CH3OH adsorbed on Ir(111) precovered with 1.9 hfac per nm², 1.61 nm² cell, hfac: hexafluoroacetylacetonate by optB88-vdW//rev-vdW-DF2 (remark: the same calculation in rev-vdW-DF2 missed its lab check on clean surfaces) → surface binding energy of the adsorbate, Eb (negative if bound) -1.00 eV
SiCl4 adsorbed on the Br-precovered Si-terminated C54-TiSi2(111) surface (8.8 Br/nm²), cell cross-section 1.36 nm^2 by RPBE//rev-vdW-DF2 (remark: the same calculation in rev-vdW-DF2 missed its lab check on clean surfaces; the surface itself rearranges; the layer has a lower arrangement that the search missed; may include a further rebuilding of the surface; the layer is metastable) → surface binding energy of the adsorbate, Eb (negative if bound) 0.22 eV, change in adsorption energy relative to the clean surface (positive = weaker binding) 0.01 eV
Si3H8 adsorbed on Si-terminated tetragonal MoSi2(112) precovered with 5.6 I per nm², 1.24 nm² cell by rev-vdW-DF2 (remark: this method missed its lab check on clean surfaces; the surface itself rearranges; the search may have missed a lower arrangement of the layer) → surface binding energy of the adsorbate, Eb (negative if bound) -0.43 eV, change in adsorption energy relative to the clean surface (positive = weaker binding) 0.11 eV
acetic acid adsorbed on bare amorphous HfO2, coverage 0.84 per nm², intact by ωB97M-V//r²SCAN+rVV10 (remark: not checked against measurements; one small patch, and a learned potential made the glass; at best metastable, as a reacted form is lower in r2SCAN+rVV10) → adsorption energy, negative when adsorption is favourable -2.02 eV
Ru(Me-amd)2(CO)2 adsorbed on Ru(0001) precovered with 5.0 H per nm², 1.59 nm² cell, Me-amd: N,N'-dimethylacetamidinate by RPBE//rev-vdW-DF2 (remark: the same calculation in rev-vdW-DF2 missed its lab check on clean surfaces; the search may have missed a lower arrangement of the layer) → surface binding energy of the adsorbate, Eb (negative if bound) -0.51 eV, change in adsorption energy relative to the clean surface (positive = weaker binding) 0.28 eV
NbCl5 adsorbed on a silicon-terminated NbSi2(10-12) slab precovered with 9.8 hydrogen atoms per nm², cell cross-section 1.53 nm^2 by rev-vdW-DF2 (remark: this method missed its lab check on clean surfaces; the surface itself rearranges; the layer rearranges into a higher form than its reference, and a lower one may exist) → surface binding energy of the adsorbate, Eb (negative if bound) -1.52 eV
atomic N adsorbed on α-cristobalite SiO2(101) with 4.9 Cl per nm², areal density of adsorbates: 0.61 nm⁻² by RPBE-D3//r²SCAN+rVV10 (remark: not checked against measurements; at best metastable, as a reacted form is lower in r2SCAN+rVV10) → adsorption energy, negative when adsorption is favourable -0.08 eV, adsorption energy per half N2 molecule consumed, free N2 as reference 4.98 eV
CH3 adsorbed on Al/Sc-terminated Al3Sc(111) precovered with 8.6 Cl per nm², 1.16 nm² cell by r²SCAN+rVV10//rev-vdW-DF2 (remark: the same calculation in rev-vdW-DF2 missed its lab check on clean surfaces) → surface binding energy of the adsorbate, Eb (negative if bound) -1.92 eV, change in adsorption energy relative to the clean surface (positive = weaker binding) 0.14 eV
NO adsorbed on Si0.5Ge0.5(100)-(2×1), with one Cl on each dimer atom, coverage 0.82 per nm², intact by HSE06-D3//r²SCAN+rVV10 (remark: not checked against measurements; the gap nearly closes, so it's sensitive to the cell and method; one random arrangement of the alloy; at best metastable, as a reacted form is lower in r2SCAN+rVV10) → adsorption energy, negative when adsorption is favourable -0.08 eV
RuO4 adsorbed on germanium (100)-(2×1) terminated with one Cl per dimer atom, undissociated, 0.78 molecules/nm² by HSE06-D3//r²SCAN+rVV10 (remark: not checked against measurements; at best metastable, as a reacted form is lower in r2SCAN+rVV10; a bond of the surface opens) → adsorption energy, negative when adsorption is favourable -1.40 eV
TaF5 adsorbed on Al-terminated Al3Ta(110) precovered with 17.9 Ta per nm², 1.4 nm² cell by optB88-vdW//rev-vdW-DF2 (remark: the same calculation in rev-vdW-DF2 missed its lab check on clean surfaces; an adsorbed state may be short-lived; it may split as it lands) → surface binding energy of the adsorbate, Eb (negative if bound) -4.55 eV, change in adsorption energy relative to the clean surface (positive = weaker binding) -2.21 eV
Al(CH3)3 adsorbed on Al/Cu-terminated η2-CuAl(001) (axes b < c < a) by rev-vdW-DF2 (remark: this method missed its lab check) → surface binding energy of the adsorbate, Eb (negative if bound) -1.25 eV, formation energy with Al(s), CH4(g) and H2(g) as reference states 0.75 eV